DFT results

## Y3As2S (Immm)
r2SCAN+rVV10 results
shear modulus: 61 GPa
E: 149 GPa

## Ta7W (R-3m)
r2SCAN+rVV10 results
shear modulus: 71 GPa
E: 192 GPa

## FeOF (P42/m)
r2SCAN+U results
shear modulus: 67 GPa
E: 173 GPa

## TaRu2 (Pnma)
r²SCAN results
shear modulus: 120 GPa
E: 314 GPa

## CuSbS3 (Cc)
r2SCAN+rVV10 results
shear modulus: 19 GPa
E: 46 GPa

## Ra3Ga (P6_3/m)
r²SCAN results
shear modulus: 7 GPa
E: 18 GPa

## digallium pentatelluride (C2/m)
r2SCAN+rVV10 results
shear modulus: 14 GPa
E: 35 GPa

## Lu2Au2In (P4/mbm)
r²SCAN results
shear modulus: 41 GPa
E: 108 GPa

## scheelite-type dysprosium vanadate
r²SCAN results
shear modulus: 66 GPa
E: 175 GPa

## Sc2SeO6 (P2_12_12_1)
r²SCAN results
shear modulus: 68 GPa
E: 180 GPa

## K2Zn6O7 (Pnnm)
r²SCAN results
shear modulus: 38 GPa
E: 102 GPa

## Sr6N3I2Br (P-3m1)
r²SCAN results
shear modulus: 29 GPa
E: 72 GPa

## MgPd6Ga (Cmmm)
r²SCAN results
shear modulus: 44 GPa
E: 120 GPa

## 1T-germanium disulfide (P-3m1)
r2SCAN+rVV10 results
shear modulus: 28 GPa
E: 68 GPa
observed: GeS2 (amorphous): shear modulus 8.9 GPa, Young's modulus 20 GPa

## Zr2SnO6 (P-31m)
r²SCAN results
shear modulus: 103 GPa
E: 264 GPa

## MgFeSiO4 olivine
r2SCAN+U results
shear modulus: 59 GPa
E: 155 GPa